First-principles data

When a single Rh adatom at an A step (with a square microfacet) of Cu(111) is calculated with r2SCAN+rVV10 (remark: the adatom is metastable, as it's lower once it enters or rearranges the surface), the distance to the nearest Cu atom at the step's foot is 2.44 angstrom, the Bader partial charge at the base of the step is -0.29 e and the magnitude of the Hirshfeld spin moment at the step's foot is 0.00 μB.